Calculated properties

| compound | space group | case | measured | functional | result |
|---|---|---|---|---|---|
| GeTiO3 | P4mm | P = 4 GPa | - | SCAN | directionally averaged hole effective mass (harmonic mean) 0.597 m_e |
| Li3PSe4 | Pmn21 | - | - | DFT-PBEsol | static dielectric constant 7.5 |
| Pd2CuGa | P4/mmm | -1.6% biaxial strain in the (001) plane | - | DFT-r2SCAN | a 3.920 angstrom; lattice parameter c 3.543 angstrom; calculated density 10.56 g cm⁻³; average distance from each atom to its closest neighbor 2.642 angstrom; minimum first-shell distance around Pd 2.642 angstrom; longest Pd–X distance (X = first-shell neighbor) 2.772 angstrom |
| CrO | P42/mmc | -0.8% isotropic strain within the (001) plane | - | WC | maximum local spin moment 2.951 μ_B |
| Ba4Pt | Pm-3m | +1.5% isotropic strain within the (001) plane | - | DFT-HSE06 | theoretical E_g 0.00 eV |
| LaKSeTe | R3m | at the lattice parameters of LaTlSeTe | - | PET-OMat-S (machine-learned potential) | Hill shear modulus 17.07 GPa; Hill Young's modulus E_H 42.93 GPa; elastic stiffness c11 58.49 GPa; elastic stiffness c12 18.10 GPa; elastic stiffness c13 18.51 GPa; elastic stiffness c33 41.72 GPa |
| L21 GdAg2In | - | - | - | HISS | theoretical E_g 0.00 eV |
| SiO2 | P6322 | uniaxially strained by -2.4% along [11-20] | SiO2 (amorphous): electron mass = 0.5 m_e (film, tunnelling effective mass, thermally grown thin oxide, Fowler-Nordheim tunnelling) | mBJ | CBM effective mass 0.64 m_e |